Computed values

Task: estimate the r2SCAN result for a substitutional Si impurity at the Pb site (Si_Pb) (2-fold site) in AuPb3 [I-42m] (8.33% Si).
Answer: unit cell dimension a 12.02 angstrom, c 5.951 angstrom, doped-site bond distance d_avg, averaged over the 2 nearest neighbours 2.502 angstrom and ΔV_atom/V_atom -2.308 %

Q: What does HISS give for a neutral Fe-on-S antisite (Fe_S) in alpha-FeSO4 [Cmcm] (36-atom cell) (remark: doubtful: the result may owe much to the strain of another method's geometry)?
A: The theoretical widest gap in the density of states around EF is 1.343 eV and the theoretical energy of the lowest unoccupied state relative to the highest occupied state is 0.368 eV.

Q: What does HSE06 give for a BaPd2Al5(100) slab [Immm] (10.4 Å film)?
A: The theoretical band gap is 0.00 eV.

Q: What does PET-MAD-S 1.6 (machine-learned potential) give for LaCu2P2 [P4/nmm]?
A: The VRH shear modulus G is 38.16 GPa, the VRH Young's modulus is 101.0 GPa, the C11 is 125.9 GPa, the C12 is 74.34 GPa, the C13 is 78.92 GPa and the C33 is 149.0 GPa.

Task: estimate the LDA result for MgAgCu2 [I-4m2] (remark: doubtful: it includes the strain energy of another functional's geometry).
Answer: formation energy per atom -0.04 eV per atom

Q: What does r2SCAN+D3(BJ)-ATM give for a neutral N-site vacancy (V_N) (site 1 of 3) in Zr7C2N5 [P-1] (28-atom cell, from the pure elements) (remark: doubtful: it includes the strain energy of another functional's geometry)?
A: The formation energy is 3.55 eV.

Q: What does PBEsol give for a neutral Cr-site vacancy (V_Cr) (site 1 of 2) in MnCr2GeSe6 [R3] (30-atom cell, from the pure elements)?
A: The formation energy is 1.26 eV.

Task: estimate the rev-vdW-DF2 result for SnHgS2 [P-3m1].
Answer: formation energy per atom -0.33 eV per atom

Task: estimate the SevenNet-0 (machine-learned potential) result for In3AlO6 [P-6m2] (remark: without LO-TO splitting).
Answer: highest optical phonon frequency at Γ 684 cm⁻¹

Task: estimate the HSE06 result for a neutral Au vacancy in AuCu2InS4 [I-42m] (32-atom cell) (remark: doubtful: the average over energy may be far from the value at the Fermi level itself, and can even change the other way).
Answer: DOS within ~0.4 eV of EF 0.513 states/eV per atom

Task: estimate the BEEF-vdW result for a CaNiSi3(100) slab [I4mm] (4.0 Å film) (remark: doubtful).
Answer: DOS within ~0.2 eV of EF 0.583 states/eV per atom

Q: What does r2SCAN+SOC give for ThCu2P2 [P-3m1] (remark: doubtful: it includes the strain energy of another functional's geometry)?
A: The formation energy per atom is -0.87 eV per atom.

Task: estimate the PBEsol result for a substitutional B impurity at the Al site (B_Al) (site 1 of 3) in GaAl5N5P [R3] (1 in 10).
Answer: unit cell dimension a 5.540 angstrom, c 15.60 angstrom, doped-site bond distance d_avg, averaged over the 3 nearest neighbours 1.669 angstrom and ΔV_atom/V_atom -3.661 %

Q: What does r2SCAN give for Ag3Br2Cl2 [P-1]?
A: The theoretical band gap is 0.00 eV.

Q: What does PET-OMat-S (machine-learned potential) give for a V4SiSe8(001) slab [F-43m] (10.0 Å film)?
A: The surface energy per unit area is 0.19 J/m².

Task: estimate the r2SCAN result for a Tl2RuCl2Br4(110) slab [C2/m] (11.3 Å film).
Answer: magnetization M 0.22 μB per atom

Task: estimate the r2SCAN result for CeLaO2 [R-3m].
Answer: DOS within ~0.4 eV of EF 1.089 states/eV per atom

Task: estimate the optB88-vdW result for V3Ir [Fm-3m] (remark: doubtful: it includes the strain energy of another functional's geometry).
Answer: formation energy per atom -0.43 eV per atom

Task: estimate the PBEsol result for an UN2(111) slab [Fm-3m] (12.1 Å film).
Answer: electron affinity χ 4.65 eV

Task: estimate the LDA (VWN)+SOC result for a Ti3Sb(111) slab [Pm-3m] (4.7 Å film).
Answer: DOS within ~0.2 eV of EF 1.620 states/eV per atom

Task: estimate the r2SCAN result for Cs2Rb3CuSb2 [R3m].
Answer: volume per atom 41.6 Å³/atom

Task: estimate the PBEsol result for Sn8Si7C [P1].
Answer: DOS within ~0.4 eV of EF 0.187 states/eV per atom

Task: estimate the PBEsol result for In4SnTe5 [I4/mmm].
Answer: volume per atom 29.6 Å³/atom

Task: estimate the SevenNet-0 (machine-learned potential) result for ordered Ag2ZnSn0.5Si0.5O4 [P1].
Answer: formation energy per atom -1.17 eV per atom